First-principles data

compound  functional  shortest bond from adsorbate W to surface W [Å]  W-C bond length within the adsorbate [Å]  longest C-H bond length within the adsorbate [Å]
W(CH3)/W(110) adsorption system  rev-vdW-DF2  2.51  2.13  1.11